Calculated properties

AFQMC on cohesion (with the RPA's size correction) run on CsAgH₂ in I4/mcm finished: cohesive energy from auxiliary-field quantum Monte Carlo = 2.17 eV atom⁻¹, proportion of the cohesion energy arising from correlation effects = 40 %
AFQMC on cohesion (with the RPA's size correction) run on Si3As4 in P-43m finished: cohesive energy from auxiliary-field quantum Monte Carlo = 3.74 eV atom⁻¹, proportion of the cohesion energy arising from correlation effects = 55 %